First-principles data

Crystal  Space group  Case  expt.  Theory  Result
BaPtSn3  I4mm, No. 107  -  -  r²SCAN  pressure coefficient of the highest-frequency mode 5.4 cm-1/GPa; Gruneisen parameter of the highest phonon mode 2.20; lowest mode Grüneisen parameter γi, excluding modes below 50 cm-1 0.9; K 68 GPa
Sc6IrO12  R-3, No. 148  -  -  r²SCAN  pressure coefficient of the highest-frequency mode 4.7 cm-1/GPa; Gruneisen parameter of the highest phonon mode 1.10; lowest mode Grüneisen parameter γi, excluding modes below 50 cm-1 0.78; K 178 GPa
orthorhombic perovskite ScCrO3  -  -  -  r2SCAN+U  energy above hull (E_hull) 23 meV/atom; crystallographic density Dx 4.83 g/cc
Ba2Se3S  P1, No. 1  -  -  r2SCAN+rVV10  vibrational Helmholtz energy A_vib at 50 K 21 meV/atom; vibrational Helmholtz energy A_vib at 100 K 14 meV/atom; vibrational Helmholtz energy A_vib at 200 K -14 meV/atom; vibrational Helmholtz energy A_vib at 298 K -53 meV/atom; vibrational Helmholtz energy A_vib at 600 K -217 meV/atom; vibrational Helmholtz energy A_vib at 1000 K -495 meV/atom
NbP2Se6  P1, No. 1  -  -  r2SCAN+rVV10 and HSE06  strongest IR peak position 443 cm⁻¹; highest infrared intensity among the vibrational modes 788 km/mol; IR intensity summed over all modes 2890 km/mol; largest ωLO among the polar modes 499 cm⁻¹
BaSrAgBi  F-43m, No. 216  -  -  r2SCAN+rVV10 and r2SCAN  average high-frequency dielectric constant ε∞ 29.92
AlGeO3  P-31m, No. 162  600 K  -  r²SCAN  cubic force at classical thermal amplitudes (% of harmonic) 18; 100 × τ_4ph⁻¹/τ_total⁻¹ for heat-carrying modes 4; percentage contribution of tunneling to thermal conductivity 3
P  P-3m1, No. 164  300 K  P (white, I-43m): thermal conductivity = 0.236 W/(m K) (298 K)  r2SCAN+rVV10  phonon thermal conductivity 80 W m⁻¹ K⁻¹; kL (no isotope scattering) 80 W m⁻¹ K⁻¹; lattice thermal conductivity at a crystallite size of 100 nm 34 W m⁻¹ K⁻¹; phononic thermal diffusivity 49 mm²/s; isochoric heat capacity Cv 1.61 MJ/(m³ K); heat-capacity-weighted relative anharmonic linewidth (% of phonon frequency) 0.32